Simulation summary

- the reaction MoO2(NH2)Br2* → MoO2Br2* + NH2* on Mo/N-terminated β-Mo2N(001): rev-vdW-DF2 (remark: this method missed its lab check; further bonds break past the saddle) activation energy from the adsorbed reactant 0.57 eV
- reaction Al(CH3)2(Cp)* → Al(CH3)(Cp)* + CH3* on Al-terminated θ-CuAl2(001): RPBE//rev-vdW-DF2 (remark: the reactant is unbound in this method, so this means little) activation energy from the adsorbed reactant 0.00 eV
- iodine transfer from adsorbed Al(CH3CH(CH3)O)I to the Al-terminated Al3Ti(110) surface leaving adsorbed Al(CH3CH(CH3)O): r2SCAN+rVV10//rev-vdW-DF2 (remark: the same calculation in rev-vdW-DF2 missed its lab check; the top lies below the separated reactants or products) activation energy from the adsorbed reactant 0.75 eV
- the reaction SiCl2F* → SiClF* + Cl* on Ni-terminated δ-Ni2Si(100) (axes b < a < c): RPBE//rev-vdW-DF2 (remark: only an estimate, as no saddle converged) activation energy from the adsorbed reactant 0.38 eV
- Al(Me-amd)(C2H5)2* dissociation into Al(Me-amd)(C2H5)* and C2H5* on Al/Ni-terminated NiAl(110), Me-amd: N,N'-dimethylacetamidinate: rev-vdW-DF2 (remark: this method missed its lab check) activation energy from the adsorbed reactant 0.23 eV, transition-state energy relative to the gas-phase reactant -1.24 eV
- Mo(c-CCHCHCHCH)* → Mo* + c-CCHCHCHCH* on Mo(111): optB88-vdW//rev-vdW-DF2 (remark: the same calculation in rev-vdW-DF2 missed its lab check; the saddle has no imaginary mode on a rigid slab) activation energy from the adsorbed reactant 0.75 eV
- *CH3CHCH3 → *CH3CCH3 + *H on C54-TiSi2(111) (Si-terminated): r2SCAN+rVV10//rev-vdW-DF2 (remark: the same calculation in rev-vdW-DF2 missed its lab check) activation energy from the adsorbed reactant 0.96 eV
- decomposition of SiF4* into SiF3* and F* over Ni/Si-terminated NiSi(010) (lattice constants ordered b < a < c): rev-vdW-DF2 (remark: this method missed its lab check) activation energy from the adsorbed reactant 0.71 eV, transition-state energy relative to the gas-phase reactant 0.51 eV
- the reaction WO(C2H5)Cl3* → WO(C2H4)Cl3* + H* on W(110): r2SCAN+rVV10//rev-vdW-DF2 (remark: the same calculation in rev-vdW-DF2 missed its lab check) activation energy from the adsorbed reactant 0.73 eV
- surface dissociation step CH2NCCH* + * → CHCNCH* + H* on Al/Co-terminated CoAl(110): rev-vdW-DF2 (remark: this method missed its lab check) activation energy from the adsorbed reactant 0.36 eV, transition-state energy relative to the gas-phase reactant -3.05 eV
- reaction cyclo[C(C(C)(CH))CHCHC(CH2)CHCH]* → cyclo[C(CC)CHCHC(CH2)CHCH]* + CH* on Ru(0001): RPBE//rev-vdW-DF2 activation energy from the adsorbed reactant 0.90 eV
- CH3C(O)CHC(O)CH2O(ads) → CH3C(O)CHC(CH2)O(ads) + O(ads) on the Cu(111) surface: r2SCAN+rVV10//rev-vdW-DF2 (remark: the same calculation in rev-vdW-DF2 missed its lab check) activation energy from the adsorbed reactant 1.01 eV
- CH2NCH2* → CH2NCH* + H* on the Mo/Si-terminated (110) surface of tetragonal MoSi2: RPBE//rev-vdW-DF2 activation energy from the adsorbed reactant 0.59 eV
- the reaction Al(N(CH3)2)(Cp)* → Al(N(CH3)2)* + (Cp)* on Al/Ir-terminated IrAl(110): optB88-vdW//rev-vdW-DF2 (remark: the same calculation in rev-vdW-DF2 missed its lab check) activation energy from the adsorbed reactant 0.35 eV
- surface dissociation step Al(CH3)2ClF* + * → Al(CH3)2F* + Cl* on Al/Rh-terminated RhAl(110): rev-vdW-DF2 (remark: this method missed its lab check) activation energy from the adsorbed reactant 0.37 eV
- decomposition of adsorbed SiH2CH3 to adsorbed CH3 and adsorbed SiH2 on Co/Si-terminated CoSi(100): RPBE//rev-vdW-DF2 activation energy from the adsorbed reactant 0.99 eV
- CH3C(O)O(ads) → CH2C(O)O(ads) + H(ads) on the Rh(211) surface: rev-vdW-DF2 (remark: this method missed its lab check) activation energy from the adsorbed reactant 1.10 eV
- decomposition of adsorbed CH3CHC to adsorbed CH2CHC and adsorbed H on silicon-terminated TiSi(210) (indexed with b < c < a): optB88-vdW//rev-vdW-DF2 (remark: the same calculation in rev-vdW-DF2 missed its lab check) activation energy from the adsorbed reactant 0.53 eV
- dissociation step *Ir(C2H5)(CO)3 → *Ir(CO)3 + *C2H5 on the (111) facet of Ir: RPBE//rev-vdW-DF2 (remark: a ligand is bound by another atom than usual; the barrier may be far too high, as the path may not begin at the reactant's lowest pose) activation energy from the adsorbed reactant 1.50 eV
- surface dissociation step CH3CH2CH2CH* + * → CH3CH2CH2C* + H* on N/Ti-terminated TiN(100): rev-vdW-DF2 (remark: this method missed its lab check) activation energy from the adsorbed reactant 1.10 eV
- the reaction C2H4* → 2 CH2* on Ni(111): optB88-vdW//rev-vdW-DF2 (remark: the same calculation in rev-vdW-DF2 missed its lab check) activation energy from the adsorbed reactant 1.02 eV, transition-state energy relative to the gas-phase reactant 0.01 eV
- reaction Nb(N(CH3)2)* → Nb(CH3NCH2)* + H* on Si-terminated NbSi2(10-12): rev-vdW-DF2 (remark: this method missed its lab check; the barrier may be too low, as DFT didn't follow the whole path) activation energy from the adsorbed reactant 1.00 eV
- reaction chain-C6* → CCCCC* + C* on Si-terminated MnP-type RhSi(011) (axes b < a < c), chain-C6: a chain of bare carbon atoms: r2SCAN+rVV10//rev-vdW-DF2 (remark: the same calculation in rev-vdW-DF2 missed its lab check) activation energy from the adsorbed reactant 2.32 eV
- reaction C2* → 2 C* on N-terminated ε-TaN(10-11): RPBE//rev-vdW-DF2 (remark: a much lower path may exist) activation energy from the adsorbed reactant 3.19 eV